Computed values

| Compound | Symmetry | Case | Method | Result |
|---|---|---|---|---|
| Hf₃N₂S | #194 | - | r2SCAN+rVV10 | formation energy -1.88 eV/atom |
| LiBiOS | #129 | - | r2SCAN+D4 | crystal density 6.07 g/cc |
| Na₅PS₄Cl₂ | #38 | - | r2SCAN+rVV10 | total magnetic moment per atom 0.00 μ_B/atom |
| RbAc₂CuTeSe₃ | #63 | - | r2SCAN | volume per atom 33.3 Å^3/atom |
| Y2In4O9 | P-3c1 | - | r2SCAN | CBM effective mass 0.32 mₑ |
| Mg₃Al₆Pb₂C₅ | #164 | no spin | r2SCAN+rVV10 | formation energy -0.16 eV/atom |
| RaCaPb₂F₈ | #123 | - | r2SCAN | static εr 28.8 |
| ScOI (scandium oxyiodide) | #59 | - | rev-vdW-DF2 | volume per atom 23.0 Å^3/atom |